Crystal & Theory & Total magnetic moment per atom [μB per atom] \\
\hline
orthorhombic AgInS$_{2}$ & r²SCAN & 0.00 \\